Computed values

(110) Cu$_{2}$LaF$_{6}$ surface (C2/m), 14.7 Å film by PBEsol -> net magnetic moment μ 0.11 μB per atom
VNbO4 (I41/a), (001) surface, 5.1 Å film by HISS -> net magnetic moment μ 0.33 μB per atom
FeB4 (P63/mmc), (10-10) surface, 9.9 Å film by BEEF-vdW -> net magnetic moment μ 0.15 μB per atom
(110) PtRhFeMg surface (F$\bar{4}$3m), 8.6 Å film by HSE06 -> net magnetic moment μ 1.07 μB per atom
(11$\bar{2}$0) vanadium monosulfide surface (P$\bar{6}$m2), 10.9 Å film by LDA -> net magnetic moment μ 0.24 μB per atom
SnCo (Pm$\bar{3}$m) by PBEsol -> net magnetic moment μ 0.30 μB per atom
VIrCoAl (F-43m), (110) surface, 6.2 Å film by PBEsol -> net magnetic moment μ 0.03 μB per atom
Ir$_{3}$FeRu (C2/m) by HSEsol -> net magnetic moment μ 0.72 μB per atom
(11$\bar{2}$0) Co$_{2}$NiGe$_{2}$ surface (P$\bar{6}$m2), 5.8 Å film by r2SCAN (remark: not the ground state) -> net magnetic moment μ 0.58 μB per atom
FeRh2Al3 (P4/mmm), (110) surface, 6.2 Å film by HISS -> net magnetic moment μ 0.33 μB per atom
Pt$_{5}$Co, (110)-cut slab, about 8 Å thick ({100} on the underlying cubic axes) by LDA -> net magnetic moment μ 0.45 μB per atom
(100) AgCeAs$_{2}$ surface (P4/nmm), 4.0 Å film by optPBE-vdW -> net magnetic moment μ 0.16 μB per atom